- free-standing brookite TiO2 nanosheet with (001) faces and 6 cation layers, HF adsorbed on both surfaces at 5 per 50 Å² each, indexed to lattice parameters 9.2, 5.4 and 5.1 Å: one-shot HSE06 on r2SCAN+rVV10 orbitals and geometries (remark: not checked against measurements; these methods wrongly put other TiO2 phases below rutile) energy relative to the bulk rutile (P42/mnm) phase and free HF at 0 K -307.0 meV per cation, energy of the crystal that it was cut from relative to the bulk rutile (P42/mnm) phase -42.7 meV per cation